First-principles data

PBEsol predicts that HfZr3Cu2 (P4mm) has a DOS within ~0.2 eV of EF of 0.590 states/eV per atom. r²SCAN predicts that NbTiMo2 (F-43m, No. 216) has a DOS within ~0.2 eV of EF of 1.061 states/eV per atom, a ⟨vF⟩ of 5.247 10⁵ m/s, an unscreened plasma energy averaged over polarisation directions of 7.549 eV and an orientationally averaged ρλ figure of merit of 5.303 10⁻¹⁶ Ω m². HSE06 predicts that Ba2ZnCuAl6 (R-3m, No. 166) has a DOS within ~0.2 eV of EF of 0.439 states/eV per atom. HSE06 gives SrCaAuGa (R3m, No. 160) a DOS within ~0.2 eV of EF of 0.578 states/eV per atom and a ⟨vF⟩ of 5.177 10⁵ m/s. LDA predicts that ScTi3 (P63/mmc, No. 194) has a DOS within ~0.2 eV of EF of 1.074 states/eV per atom. PBEsol predicts that SnTe2 (Pnnm) has a DOS within ~0.2 eV of EF of 0.368 states/eV per atom, an unscreened plasma energy averaged over polarisation directions of 2.587 eV and an orientationally averaged ρλ figure of merit of 42.83 10⁻¹⁶ Ω m². r²SCAN gives HfRh2Cu (P4/mmm) a DOS within ~0.2 eV of EF of 0.836 states/eV per atom and a ⟨vF⟩ of 3.005 10⁵ m/s. LDA predicts that Mg3IrAu2 (P4/mmm, No. 123) has a DOS within ~0.2 eV of EF of 0.297 states/eV per atom. HSE06 gives Ba2Mg3In (R-3m, No. 166) a DOS within ~0.2 eV of EF of 0.736 states/eV per atom, a Voigt–Reuss–Hill shear modulus of 15.75 GPa, a Young's modulus (Voigt–Reuss–Hill average) of 39.09 GPa, an elastic constant C11 of 46.78 GPa, an elastic constant C12 of 16.83 GPa and an elastic constant C13 of 13.25 GPa. HSE06 gives SnCu (Cmcm) a DOS within ~0.2 eV of EF of 0.283 states/eV per atom and a ⟨vF⟩ of 12.25 10⁵ m/s. PBEsol predicts that ZrMo3C2N2 (Pmmm, No. 47) has a DOS within ~0.2 eV of EF of 0.645 states/eV per atom. LDA (VWN) gives CdZr2Al (P4/mmm, No. 123) a DOS within ~0.2 eV of EF of 0.693 states/eV per atom and a ⟨vF⟩ of 3.742 10⁵ m/s. BEEF-vdW predicts that A15 V3Al has a DOS within ~0.2 eV of EF of 1.812 states/eV per atom, a spin polarization around the Fermi energy of 1.24 % and a largest atomic spin magnetic moment of 0.235 Bohr magnetons. PBEsol predicts that CrAu3 (Pm-3m) (on the lattice of CrIr3) has a DOS within ~0.2 eV of EF of 0.534 states/eV per atom, a ⟨vF⟩ of 3.830 10⁵ m/s, a spin polarization around the Fermi energy of -11.02 % and a largest atomic spin magnetic moment of 3.592 Bohr magnetons. HSE06 predicts that La3Zn2Ge (Cmmm, No. 65) has a DOS within ~0.2 eV of EF of 0.689 states/eV per atom. r2SCAN+SOC predicts that CaAg2Ga4 (I4/mmm, No. 139) has a DOS within ~0.2 eV of EF of 0.425 states/eV per atom. WC predicts that Hf2ZrVN4 (P3m1) has a DOS within ~0.2 eV of EF of 0.497 states/eV per atom. HSEsol predicts that Y2CuAl3 (P3m1, No. 156) has a DOS within ~0.2 eV of EF of 0.315 states/eV per atom. rVV10 gives NiSe (R-3m) a DOS within ~0.2 eV of EF of 0.822 states/eV per atom and a ⟨vF⟩ of 3.801 10⁵ m/s. PBEsol predicts that CuNiCo4 (F-43m) (on the lattice of TiNiCo4) has a DOS within ~0.2 eV of EF of 1.453 states/eV per atom, a spin polarization around the Fermi energy of -76.30 % and a largest atomic spin magnetic moment of 1.760 Bohr magnetons. HSE06 predicts that Y3ZrO (Pm-3m, No. 221) has a DOS within ~0.2 eV of EF of 0.951 states/eV per atom. r²SCAN predicts that ZnCo3Ge2 (P6/mmm, No. 191) has a DOS within ~0.2 eV of EF of 0.546 states/eV per atom, a spin polarization around the Fermi energy of -36.66 % and a largest atomic spin magnetic moment of 0.806 Bohr magnetons. r2SCAN+D4 gives AgMg3Zn2 (Amm2, No. 38) a DOS within ~0.2 eV of EF of 0.231 states/eV per atom. r²SCAN predicts that Ta5V (P-3m1) (remark: doubtful) has a DOS within ~0.2 eV of EF of 1.304 states/eV per atom.